gaseous FeCl⁺, quintet, cation of: iron monochloride by ωB97X-D3(BJ) -> r(Fe-Cl) 2.049 angstrom
gaseous FeCl2(CO)3⁺, sextet, cation of: tricarbonyldichloroiron by ωB97X-D3(BJ) (remark: a ground state's spin is unsure) -> iron–chlorine distance (centre to ligand) 2.105 angstrom, min. Fe-C distance (centre to ligand) 2.295 angstrom, center-to-ligand d_max(Fe–C) 2.333 angstrom, minimum C-Fe-C angle 84 degrees, maximum C-Fe-C angle 167 degrees, smallest C–Fe–Cl bond angle 93 degrees
gaseous FeCl2(CO)2⁺, sextet, cation of: dicarbonyldichloroiron by ωB97X-D3(BJ) (remark: a ground state's spin is unsure) -> iron–chlorine distance (centre to ligand) 2.083 angstrom, iron–carbon distance (centre to ligand) 2.226 angstrom, θ_C-Fe-C 108 degrees, C–Fe–Cl interatomic angle 106 degrees, θ_Cl-Fe-Cl 125 degrees